single In atom adsorbed on W(211) / RPBE (remark: the same calculation in r2SCAN+rVV10 missed its lab check on metal adatoms) / adsorption energy from the free atom (negative if bound): -3.099 eV
single W adatom on the Cu(111) surface alloy with 25 at.% Pt in the outermost layer / r2SCAN+rVV10 (remark: this method missed its lab check on metal adatoms; the adatom is metastable, as it's lower once it enters or rearranges the surface; the added element's arrangement is assumed) / adsorption energy from the free atom (negative if bound): -3.464 eV
a single Cu adatom on Ag(100) / r2SCAN+rVV10 (remark: this method missed its lab check on metal adatoms) / adsorption energy from the free atom (negative if bound): -3.056 eV
a single Pb adatom on monolayer 1T-PtSe2 / rev-vdW-DF2 (remark: the same calculation in r2SCAN+rVV10 missed its lab check on metal adatoms) / adsorption energy from the free atom (negative if bound): -1.783 eV
single P atom adsorbed on Au(100) / RPBE (remark: not checked against measurements) / adsorption energy from the free atom (negative if bound): -3.517 eV
lone chromium adatom on the bare (-111) facet of monoclinic-phase ZrO2 / r2SCAN+rVV10 (remark: this method missed its lab check on metal adatoms) / adsorption energy from the free atom (negative if bound): -1.342 eV
isolated Ga atom on TiN(111) capped with a complete layer of O on the lattice sites of the next N layer / r2SCAN+rVV10 (remark: this method missed its lab check on metal adatoms; an idealized termination) / adsorption energy from the free atom (negative if bound): -2.712 eV
a single Co adatom on Al(111) under 3% of biaxial compression / r2SCAN+rVV10 (remark: this method missed its lab check on metal adatoms; the adatom is metastable, as it's lower once it enters or rearranges the surface; functionals disagree on its spin) / adsorption energy from the free atom (negative if bound): -3.001 eV
a single V adatom on Ru(0001), with a full layer of H in fcc hollows / r2SCAN+rVV10 (remark: this method missed its lab check on metal adatoms) / adsorption energy from the free atom (negative if bound): -3.849 eV
single Ti atom adsorbed on Ir(111) at a biaxial strain of −1.5% / RPBE (remark: the same calculation in r2SCAN+rVV10 missed its lab check on metal adatoms) / adsorption energy from the free atom (negative if bound): -5.972 eV
individual hydrogen adatom on the surface of monolayer 1T-SnS2 / HSE06+D3(BJ)//r2SCAN+rVV10 (remark: not checked against measurements; the program warned about an electronic state; may depend on the cell and k-mesh) / adsorption energy from the free atom (negative if bound): -1.211 eV
single O atom adsorbed on Mg(0001) / r2SCAN+rVV10 (remark: not checked against measurements) / adsorption energy from the free atom (negative if bound): -7.482 eV
single Co adatom on the Mo(110) surface alloy with 25 at.% Ga in the outermost layer / RPBE (remark: the same calculation in r2SCAN+rVV10 missed its lab check on metal adatoms; the added element's arrangement is assumed) / adsorption energy from the free atom (negative if bound): -3.643 eV
isolated V adatom on Cl-passivated Si(111) with one Cl per top-layer Si atom / rev-vdW-DF2 (remark: the same calculation in r2SCAN+rVV10 missed its lab check on metal adatoms; the adatom is metastable, as it's lower once it enters or rearranges the surface) / adsorption energy from the free atom (negative if bound): -3.142 eV
a single Ni adatom on graphene under 3% of biaxial tension / rev-vdW-DF2 (remark: the same calculation in r2SCAN+rVV10 missed its lab check on metal adatoms; the program warned about an electronic state) / adsorption energy from the free atom (negative if bound): -1.873 eV
single Nb adatom on θ-TaN(0001), with a full layer of NH in the places of the next N / RPBE (remark: the same calculation in r2SCAN+rVV10 missed its lab check on metal adatoms; the adatom is metastable, as it's lower once it enters or rearranges the surface; it has partly or wholly broken a bond of the surface; an idealized termination) / adsorption energy from the free atom (negative if bound): -6.270 eV